Simulation summary

| formula | symmetry | system | method | result |
|---|---|---|---|---|
| LiReO3 | R3c | (11-20) surface, 10.1 Å film | AM05 | electronic density of states near the Fermi level (within about 0.2 eV) 0.428 states/eV per atom |
| Al2Cu2Ni | Cm | - | r2SCAN+rVV10 | electronic density of states near the Fermi level (within about 0.2 eV) 0.267 states/eV per atom |
| Ag4CoSc5(101) | P4/mmm | 9.6 Å thick film | r2SCAN meta-GGA | electronic density of states near the Fermi level (within about 0.2 eV) 0.782 states/eV per atom; spin polarisation near the Fermi level -3.47 %; largest local spin magnetic moment μ_spin 1.347 μB |
| IrBaAs2 | - | (001)-cut slab, with a thickness of about 11 Å, orientation given in the ordered crystal's own axes | SG4 | electronic density of states near the Fermi level (within about 0.2 eV) 0.564 states/eV per atom |